Q: What does DFT (PBEsol) give for Ni_Pt (site 2 of 2) in Pt4Rh5Fe (P4/mmm) (25% Ni) (remark: not the ground state)?
A: The cell parameter a is 2.691 Å, the lattice parameter c is 18.55 Å, the doped-site bond distance d_avg, averaged over the 12 nearest neighbours is 2.587 Å and the relative change in mean atomic volume is -3.272 %.

Task: estimate the hybrid DFT (HSE06) result for the In4NP3(11-20) surface (P3m1) (8.0 Å film).
Answer: theoretical direct band gap 1.573 eV